r2SCAN+SOC run on SrMg3La2 (space group P4/mmm) finished: N(E) within ~0.2 eV of EF = 0.871 states/eV per atom